Calculated properties

With MACE-MPA-0 (machine-learned potential), we obtain for a (11-20) slab of hexagonal Co3Ge2 (P-6m2, hexagonal) (5.8 Å film) a surface energy σ of 1.43 J/m².

Calculations on the (010) surface of Ge2Sc2Se2Te3 (Cm) (5.7 Å film) with DFT-PBE (remark: doubtful: it includes the strain energy of another functional's geometry) yield a surface energy σ of 0.12 J/m².

Calculations on a (1 1 1) slab of cubic Au3Zn (Pm-3m, cubic) (4.6 Å film) with DFT (LDA) (remark: doubtful: it includes the strain energy of another functional's geometry) yield a surface energy σ of 1.31 J/m².

Calculations on the (110) surface of zinc-blende HgSe (F-43m) (13.0 Å film) with r2SCAN+rVV10 (remark: doubtful: it includes the strain energy of another functional's geometry) yield a surface energy σ of 0.28 J/m².

Calculations on a (1 1 0) slab of fluorite-type Al2Cu (8.1 Å film) with rev-vdW-DF2 (remark: doubtful: it includes the strain energy of another functional's geometry) yield a surface energy σ of 1.45 J/m².

Calculations on a (1 1 0) slab of tetragonal AlGaN2 (P4/mmm, tetragonal) (10.3 Å film) with PET-MAD-S 1.6 (machine-learned potential) yield a surface energy σ of 1.26 J/m².

Calculations on a (11-20) slab of rhombohedral BiLi2NbO6 (R-3, rhombohedral) (5.2 Å film) with DFT-PBEsol yield a surface energy σ of 0.89 J/m².

With DFT (LDA), we obtain for a (1 1 0) slab of tetragonal CuNiTi (I4mm, tetragonal) (6.5 Å film) a surface energy σ of 2.12 J/m².

Calculations on a (1 0 0) slab of monoclinic GePtRuSi (P21, monoclinic) (9.6 Å film) with revPBE (remark: doubtful: it includes the strain energy of another functional's geometry) yield a surface energy σ of 0.75 J/m².

Calculations on a (11-20) slab of trigonal C4MoSi3 (P3m1, trigonal) (6.2 Å film) with DFT-PBEsol yield a surface energy σ of 2.47 J/m².

With DFT-PBE, we obtain for a (1 1 0) slab of orthorhombic CoMnNiPd (Pmm2, orthorhombic) (8.5 Å film) (remark: doubtful: it includes the strain energy of another functional's geometry) a surface energy σ of 1.61 J/m².

Calculations on the (001) surface of W (Pm-3n) (8.2 Å film) with PET-MAD-S 1.6 (machine-learned potential) yield a surface energy σ of 3.65 J/m². Experiment gives W (Im-3m) a mean surface energy of 2.9 J/m² (crystal-vapor).

Calculations on a (0 1 0) slab of monoclinic Al6TaTi (C2/m, monoclinic) (9.5 Å film) with DFT-PBE (remark: doubtful: it includes the strain energy of another functional's geometry) yield a surface energy σ of 1.90 J/m².

With DFT-PBEsol, we obtain for the (0001) surface of Zr2Ta3 (R-3m) (9.8 Å film) a surface energy σ of 2.00 J/m².

With DFT-PBE, we obtain for a (0 0 1) slab of monoclinic Ru2Y5 (C2/c, monoclinic) (3.6 Å film) (remark: doubtful: it includes the strain energy of another functional's geometry) a surface energy σ of 1.25 J/m².

Calculations on the (100) surface of Zr4CoAu (I422) (10.0 Å film) with DFT-PBE yield a surface energy σ of 1.67 J/m².

Calculations on a (11-20) slab of rhombohedral AsIn2N (R3m, rhombohedral) (3.9 Å film) with DFT (LDA) (remark: doubtful: it includes the strain energy of another functional's geometry) yield a surface energy σ of 0.47 J/m².

With vdW-DF-cx, we obtain for a (11-20) slab of rhombohedral lithium aluminum disulfide (R3m, rhombohedral) (11.3 Å film) (remark: doubtful: it includes the strain energy of another functional's geometry) a surface energy σ of 0.53 J/m².

Calculations on a (10-11) slab of rhombohedral rubidium(I) oxide (R-3m, rhombohedral) (14.6 Å film) with DFT-PBE yield a surface energy σ of 0.16 J/m².

Calculations on a (1 1 0) slab of zircon-type lutetium(III) phosphate (I41/amd, tetragonal) (9.6 Å film) with DFT-PBEsol yield a surface energy σ of 1.00 J/m².

With DFT-PBE, we obtain for the (11-20) surface of ZrMoN2 (P-6m2) (9.0 Å film) a surface energy σ of 1.44 J/m².

Calculations on a (1 0 0) slab of tetragonal AISe (P4/nmm, tetragonal) (5.9 Å film) with WC (remark: doubtful: it includes the strain energy of another functional's geometry) yield a surface energy σ of 0.56 J/m².

Calculations on a (1 0 0) slab of orthorhombic N2NbTa (Imm2, orthorhombic) (5.9 Å film) with DFT-PBE yield a surface energy σ of 2.90 J/m².

With SevenNet-l3i5 (machine-learned potential), we obtain for a (0 1 0) slab of orthorhombic AlAs3Ga2 (Imm2, orthorhombic) (6.0 Å film) a surface energy σ of 0.57 J/m².